First-principles data

According to r2SCAN-D4/SMD//B3LYP-D4, the Ge-O bond-breaking reaction in wet etching of Ge silicate by aqueous HF (cluster model GeF3-OSi(OH)3) (1 M etchant plus 3 more explicit water molecules, associative channel, second alternative to the lowest channel identified) (remark: this method missed its lab check; rough, as a constrained structure stands in for a saddle) has an activation free energy at 25 °C (largest rise from the reactants or any earlier minimum) of 44.1 kJ mol⁻¹.
According to LC-ωPBE-D3(BJ)/SMD//B3LYP-D4, acid hydrolysis of the Ge–Si bond in the SiGe cluster model GeH(SiH3)(OH)-SiH3 by aqueous H3O⁺ (3 explicit H2O added, c(etchant) = 1 mol/L, alternative path other than the lowest found, dissociative) (remark: this method missed its lab check; rough, as a constrained structure stands in for a saddle; probably too high, as the hydronium must stay beside the bond; ωB97M-V's barriers for Ge and SiGe are far above those from measured etch rates) has an activation free energy at 25 °C (largest rise from the reactants or any earlier minimum) of 205.5 kJ mol⁻¹.
According to DLPNO-CCSD(T)/CBS//B3LYP-D4 plus ωB97M-V/SMD solvation, H3O⁺-assisted hydrolysis of Si(OH)3–CH3 (a cluster mimicking low-k organosilica) at the Si–C bond in water (2 explicit H2O added, c(etchant) = 1 mol/L, alternative path other than the lowest found, dissociative) (remark: this method missed its lab check; probably too high, as the hydronium must stay beside the bond) has an activation free energy at 25 °C (largest rise from the reactants or any earlier minimum) of 177.1 kJ mol⁻¹.
According to ωB97M-V/SMD//B3LYP-D4, oxidation of the Si-Si bond of cluster-model silicon, SiH3-SiH3, by H2O2 in water (4 additional explicit water molecules, 1 M etchant, stepwise oxidation) (remark: this method missed its lab check) has an activation free energy at 25 °C (largest rise from the reactants or any earlier minimum) of 126.9 kJ mol⁻¹, a log10 of the Eyring rate constant per bond (s⁻¹) at 25 °C and 1 M etchant of -9.4 and a log_10 of the per-bond second-order Eyring rate constant (M⁻¹ s⁻¹) at 25 °C in the dilute limit of -9.4.
At the PBE0-D3(BJ)/SMD//B3LYP-D4 level, the aqueous oxidation of the Si-Ge bond of Si(OH)-Ge at a corner of a ten-atom cage cut from silicon and capped with H, as on a (111) face, with Si elsewhere (a cluster model of SiGe) by HO2⁻ (3 additional explicit water molecules, 1 M etchant, stepwise oxidation) (remark: this method missed its lab check; ωB97M-V's barriers for Ge and SiGe are far above those from measured etch rates) shows an activation free energy at 25 °C (largest rise from the reactants or any earlier minimum) of 49.9 kJ mol⁻¹ and a log10 of the Eyring rate constant per bond (s⁻¹) at 25 °C and 1 M etchant of 4.0.
According to r2SCAN-D4/SMD//B3LYP-D4, the aqueous cleavage of the In-P bond of In(OH)2(H2O)-PH2 (a cluster model of InP) by OH⁻ (3 further explicit waters, etchant at 1 mol/L, hydrolysis) (remark: this method missed its lab check; the metal has fewer neighbors than in many solids, so may react far more easily than its film; the metal may hold too few waters; ωB97M-V's barriers on metals are below measured ones) has an activation free energy at 25 °C (largest rise from the reactants or any earlier minimum) of 100.2 kJ mol⁻¹ and a log10 of the Eyring rate constant per bond (s⁻¹) at 25 °C and 1 M etchant of -4.8.
At the LC-ωPBE-D3(BJ)/SMD//B3LYP-D4 level, the aqueous cleavage of the Si-Br bond of Si(SiH3)3-Br (a cluster model of silicon after a halogen's etch) by acid hydrolysis with H3O⁺ (4 further explicit waters, etchant at 1 mol/L, associative path) (remark: this method missed its lab check; rough, as its top isn't a saddle; probably too high, as the hydronium must stay beside the bond) shows an activation free energy at 25 °C (largest rise from the reactants or any earlier minimum) of 48.9 kJ mol⁻¹ and a log10 of the Eyring rate constant per bond (s⁻¹) at 25 °C and 1 M etchant of 4.2.
According to ωB97M-V/C-PCM//B3LYP-D4, the Ti–N bond-breaking step in wet etching of surface-oxidized titanium nitride by aqueous HF with H3O⁺ (Ti(OH)3-NH2 cluster) (3 additional explicit water molecules, 1 M pre-associated etchant, alternative to the lowest pathway found, incoming group binds to the metal first) (remark: this method missed its lab check; the metal has fewer neighbors than in many solids, so may react far more easily than its film; the metal may hold too few waters; ωB97M-V's barriers on metals are below measured ones) has an activation free energy at 25 °C (largest rise from the reactants or any earlier minimum) of 45.1 kJ mol⁻¹.
According to DLPNO-CCSD(T)/CBS//B3LYP-D4 plus ωB97M-V/SMD solvation, the aqueous cleavage of the Si-C bond of Si(CH3)(OH)2-CH3 (a cluster model of a low-k organosilicate) by HF (3 further explicit waters, etchant at 1 mol/L, a second alternative to the lowest path found, direct path with no adduct) (remark: this method missed its lab check) has an activation free energy at 25 °C (largest rise from the reactants or any earlier minimum) of 183.6 kJ mol⁻¹.
According to LC-ωPBE-D3(BJ)/SMD//B3LYP-D4, the aqueous cleavage of the Ge-Si bond of Ge(SiH3)(OH)2-SiH3 (a cluster model of SiGe) by HF (6 further explicit waters, etchant at 1 mol/L, an alternative to the lowest path found, direct path with no adduct) (remark: this method missed its lab check; ωB97M-V's barriers for Ge and SiGe are far above those from measured etch rates) has an activation free energy at 25 °C (largest rise from the reactants or any earlier minimum) of 164.8 kJ mol⁻¹.
According to ωB97M-V/C-PCM//B3LYP-D4, cleavage of the Si–C bond in Si(OH)3-CH3, a molecular model of low-k organosilicate glass, by the OH⁻ ion in water (associative attack at 1 molar etchant, with 2 more water molecules included explicitly) (remark: this method missed its lab check; B3LYP-D4 and ωB97M-V disagree, so the saddle may be misplaced) has an activation free energy at 25 °C (largest rise from the reactants or any earlier minimum) of 116.4 kJ mol⁻¹ and a log10 of the Eyring rate constant per bond (s⁻¹) at 25 °C and 1 M etchant of -7.6.
At the ωB97M-V/SMD//B3LYP-D4 level, the aqueous cleavage of the Si-C bond of Si(OH)2F-CH2SiH3 (a cluster model of SiC or SiCO) by water (helped by ethylenediamine) (associative attack at 1 molar etchant, with 3 more water molecules included explicitly) (remark: this method missed its lab check) shows an activation free energy at 25 °C (largest rise from the reactants or any earlier minimum) of 119.1 kJ mol⁻¹, a log10 of the Eyring rate constant per bond (s⁻¹) at 25 °C and 1 M etchant of -8.1 and a log_10 of the per-bond second-order Eyring rate constant (M⁻¹ s⁻¹) at 25 °C in the dilute limit of -8.1.
At the ωB97M-V/C-PCM//B3LYP-D4 level, the breaking of the Si-O bond in a cluster model of SiO2, SiF3-OSi(OH)3, on reaction with HF2⁻ in the aqueous phase (without additional explicit water molecules, etchant 1 mol L⁻¹, associative route) (remark: this method missed its lab check; with so few waters the barrier may be far off) shows an activation free energy at 25 °C (largest rise from the reactants or any earlier minimum) of 59.7 kJ mol⁻¹ and a log10 of the Eyring rate constant per bond (s⁻¹) at 25 °C and 1 M etchant of 2.3.
According to ωB97M-V/SMD//B3LYP-D4, the wet-etch step in which HBr in water breaks the Al-O bond of the Al2O3 cluster model Al(OH)2(H2O)-OAl(OH)2(H2O) (microsolvated by 3 additional H2O, c(preassociated etchant) = 1 mol/L, direct path without an adduct) (remark: this method missed its lab check; the metal has fewer neighbors than in many solids, so may react far more easily than its film; the metal may hold too few waters; ωB97M-V's barriers on metals are below measured ones; forms with a further bridge, which can be much lower, were left out) has an activation free energy at 25 °C (largest rise from the reactants or any earlier minimum) of 64.5 kJ mol⁻¹ and a log₁₀(k_TST/s⁻¹) per bond (25 °C, [preassociated etchant] = 1 M) of 1.5.
At the PBE0-D3(BJ)/SMD//B3LYP-D4 level, AlF2(H2O)–NHAl(OH)2(H2O) + H2O (aqueous Al–N cleavage, AlN cluster model) (hydrolysis in pure H₂O, 3 explicit waters in addition to the reactants) (remark: this method missed its lab check; the metal has fewer neighbors than in many solids, so may react far more easily than its film; the metal may hold too few waters; ωB97M-V's barriers on metals are below measured ones; forms with a further bridge, which can be much lower, were left out) shows an activation free energy at 25 °C (largest rise from the reactants or any earlier minimum) of 48.9 kJ mol⁻¹ and a decadic logarithm of the Eyring–Polanyi rate per bond in s⁻¹ at 25 °C in neat water of 4.2.
At the PBE0-D3(BJ)/SMD//B3LYP-D4 level, the aqueous cleavage of the Si-H bond of Si(OSiH3)(SiH3)2-H (a cluster model of silicon's native oxide) by HF2⁻ (3 further explicit waters, etchant at 1 mol/L, associative path) (remark: this method missed its lab check) shows an activation free energy at 25 °C (largest rise from the reactants or any earlier minimum) of 67.7 kJ mol⁻¹ and a log10 of the Eyring rate constant per bond (s⁻¹) at 25 °C and 1 M etchant of 0.9.
According to PBE0-D3(BJ)/SMD//B3LYP-D4, the Si–H oxidation reaction of Si(OH)3-H with the ClO⁻ ion in aqueous solution (3 additional explicit water molecules, 1 M etchant, stepwise oxidation) (remark: this method missed its lab check; only the oxidant's O transfer was searched, and its Cl transfer may be much faster) has an activation free energy at 25 °C (largest rise from the reactants or any earlier minimum) of 57.2 kJ mol⁻¹ and a log10 of the Eyring rate constant per bond (s⁻¹) at 25 °C and 1 M etchant of 2.8.
At the ωB97M-V/SMD//B3LYP-D4 level, rupture of the Mo–O bond of MoO2(OH)-OMoO2OH (a molecular model of MoO3) on attack by acetic acid in water (explicit solvation by 3 further H2O, 1 mol dm⁻³ etchant, mechanism in which the metal first coordinates the new ligand) (remark: this method missed its lab check; the metal has fewer neighbors than in many solids, so may react far more easily than its film; the metal may hold too few waters; ωB97M-V's barriers on metals are below measured ones; forms with a further bridge, which can be much lower, were left out) shows an activation free energy at 25 °C (largest rise from the reactants or any earlier minimum) of 42.1 kJ mol⁻¹ and a log10 of the Eyring rate constant per bond (s⁻¹) at 25 °C and 1 M etchant of 5.4.
At the DLPNO-CCSD(T)/CBS//B3LYP-D4 plus ωB97M-V/SMD solvation level, the aqueous cleavage of the Si-N bond of SiF3-NHSiH3 (a cluster model of silicon nitride) by OH⁻ (4 further explicit waters, etchant at 1 mol/L, an alternative to the lowest path found, associative path) (remark: this method missed its lab check; ωB97M-V's Si-N barriers are far below those from measured etch rates) shows an activation free energy at 25 °C (largest rise from the reactants or any earlier minimum) of 59.3 kJ mol⁻¹.
According to ωB97M-V/SMD//B3LYP-D4, the wet-etch step in which HF in water breaks the Si-O bond of the SiO2 cluster model Si(OH)2F-OSi(OH)3 (associative attack at 1 molar etchant, with 6 more water molecules included explicitly) (remark: this method missed its lab check) has an activation free energy at 25 °C (largest rise from the reactants or any earlier minimum) of 30.9 kJ mol⁻¹, a log10 of the Eyring rate constant per bond (s⁻¹) at 25 °C and 1 M etchant of 7.4 and a log_10 of the per-bond second-order Eyring rate constant (M⁻¹ s⁻¹) at 25 °C in the dilute limit of 7.4.
At the LC-ωPBE-D3(BJ)/SMD//B3LYP-D4 level, the H2PO4⁻-assisted reaction Si(OSiH3)3-OH + H2O (aq, Si-O cleavage, SiO2 cluster model) (associative attack at 1 molar etchant, with 3 more water molecules included explicitly) (remark: this method missed its lab check) shows an activation free energy at 25 °C (largest rise from the reactants or any earlier minimum) of 58.8 kJ mol⁻¹ and a log10 of the Eyring rate constant per bond (s⁻¹) at 25 °C and 1 M etchant of 2.5.
At the ωB97M-V/C-PCM//B3LYP-D4 level, aq. H2O2 oxidation of GaCl2(H2O)-SbH2 (Ga-Sb bond, GaSb cluster model) (3 further explicit waters, etchant at 1 mol/L, a second alternative to the lowest path found, multistep oxidation) (remark: this method missed its lab check; the vibrations don't confirm a saddle; probably too high, as this functional overestimates saddles with a long O-O bond; the metal has fewer neighbors than in many solids, so may react far more easily than its film; the metal may hold too few waters; ωB97M-V's barriers on metals are below measured ones) shows an activation free energy at 25 °C (largest rise from the reactants or any earlier minimum) of 120.3 kJ mol⁻¹.
According to r2SCAN-D4/SMD//B3LYP-D4, the aqueous cleavage of the Ga-O bond of Ga(OH)2(H2O)-OZn(OH)(H2O)2 (a cluster model of an oxide of In, Ga, Zn or Sn, such as IGZO or ITO) by HCl (3 further explicit waters, etchant at 1 mol/L, its parts already together, a path on which the metal first binds the new group) (remark: this method missed its lab check; the metal has fewer neighbors than in many solids, so may react far more easily than its film; the metal may hold too few waters; ωB97M-V's barriers on metals are below measured ones; forms with a further bridge, which can be much lower, were left out) has an activation free energy at 25 °C (largest rise from the reactants or any earlier minimum) of 47.6 kJ mol⁻¹ and a log₁₀(k_TST/s⁻¹) per bond (25 °C, [preassociated etchant] = 1 M) of 4.4.
At the ωB97M-V/C-PCM//B3LYP-D4 level, the aqueous cleavage of the Si-O bond of Si(OH)3-OB(OH)3⁻ (a cluster model of borosilicate glass) by F⁻ with NH4⁺ (3 more waters included explicitly, 1 mol dm⁻³ etchant with its components already associated, proceeds associatively) (remark: this method missed its lab check) shows an activation free energy at 25 °C (largest rise from the reactants or any earlier minimum) of 48.9 kJ mol⁻¹ and a log₁₀(k_TST/s⁻¹) per bond (25 °C, [preassociated etchant] = 1 M) of 4.2.
At the ωB97M-V/SMD//B3LYP-D4 level, the aqueous Si(SiH3)2F-SiH3 + H2O reaction assisted by NH3 (Si–Si cleavage in a cluster model of silicon) (associative attack at 1 molar etchant, with 3 more water molecules included explicitly) (remark: this method missed its lab check) shows an activation free energy at 25 °C (largest rise from the reactants or any earlier minimum) of 45.7 kJ mol⁻¹, a log10 of the Eyring rate constant per bond (s⁻¹) at 25 °C and 1 M etchant of 4.8 and a log_10 of the per-bond second-order Eyring rate constant (M⁻¹ s⁻¹) at 25 °C in the dilute limit of 4.8.
According to ωB97M-V/SMD//B3LYP-D4, the aqueous cleavage of the Si-O bond of Si-OH at a bridgehead of the cage Si(OSiH2O)3SiH (a cluster model of SiO2) by H3PO4 (associative attack at 1 molar etchant, with 3 more water molecules included explicitly) (remark: this method missed its lab check) has an activation free energy at 25 °C (largest rise from the reactants or any earlier minimum) of 63.2 kJ mol⁻¹, a log10 of the Eyring rate constant per bond (s⁻¹) at 25 °C and 1 M etchant of 1.7 and a log_10 of the per-bond second-order Eyring rate constant (M⁻¹ s⁻¹) at 25 °C in the dilute limit of 1.7.
According to ωB97M-V/SMD//B3LYP-D4, aqueous-phase Ge–N bond scission by F⁻ in the model cluster GeF3-NHGe(OH)3 for the oxidised surface of germanium nitride (3 additional explicit waters, etchant concentration 1 mol/L, associative mechanism, alternative to the lowest-energy path located) (remark: this method missed its lab check) has an activation free energy at 25 °C (largest rise from the reactants or any earlier minimum) of 48.9 kJ mol⁻¹.
At the ωB97M-V/C-PCM//B3LYP-D4 level, the aqueous oxidation of the Si-Si bond of Si(SiH3)3-SiH3 (a silicon cluster model) by H2O2 with F⁻ (multi-step oxidation pathway, 3 extra explicit waters, 1 mol L⁻¹ pre-associated etchant) (remark: this method missed its lab check) shows an activation free energy at 25 °C (largest rise from the reactants or any earlier minimum) of 91.5 kJ mol⁻¹ and a log₁₀(k_TST/s⁻¹) per bond (25 °C, [preassociated etchant] = 1 M) of -3.2.
At the ωB97M-V/C-PCM//B3LYP-D4 level, H3PO4-assisted hydrolysis of the Ge–Si bond in the SiGe cluster model GeH(OH)2-SiH3 in aqueous solution (microsolvated by 3 additional H2O, c(etchant) = 1 mol/L, direct path without an adduct) (remark: this method missed its lab check; ωB97M-V's barriers for Ge and SiGe are far above those from measured etch rates) shows an activation free energy at 25 °C (largest rise from the reactants or any earlier minimum) of 180.3 kJ mol⁻¹ and a log10 of the Eyring rate constant per bond (s⁻¹) at 25 °C and 1 M etchant of -18.8.
At the ωB97M-V/C-PCM//B3LYP-D4 level, aq. HOCl oxidation of SiH2(GeH3)-GeH3 (Si-Ge bond, SiGe cluster model) (oxidation in a single elementary step, 1 molar etchant, 3 more waters included explicitly) (remark: this method missed its lab check; only the oxidant's O transfer was searched, and its Cl transfer may be much faster; ωB97M-V's barriers for Ge and SiGe are far above those from measured etch rates) shows an activation free energy at 25 °C (largest rise from the reactants or any earlier minimum) of 121.2 kJ mol⁻¹ and a log10 of the Eyring rate constant per bond (s⁻¹) at 25 °C and 1 M etchant of -8.4.
At the r2SCAN-D4/SMD//B3LYP-D4 level, Si-Si scission by HF(aq) (Si model cluster: SiH(SiH3)2-SiH3) (6 additional explicit waters, etchant concentration 1 mol/L, associative mechanism, alternative to the lowest-energy path located) (remark: this method missed its lab check) shows an activation free energy at 25 °C (largest rise from the reactants or any earlier minimum) of 123.5 kJ mol⁻¹.
At the LC-ωPBE-D3(BJ)/SMD//B3LYP-D4 level, the aqueous oxidation of the Si-Si bond of SiH2(OH)-SiH3 (a cluster model of silicon) by H2O2 with HCl (3 further explicit waters, etchant at 1 mol/L, its parts already together, multistep oxidation) (remark: this method missed its lab check) shows an activation free energy at 25 °C (largest rise from the reactants or any earlier minimum) of 112.5 kJ mol⁻¹ and a log₁₀(k_TST/s⁻¹) per bond (25 °C, [preassociated etchant] = 1 M) of -6.9.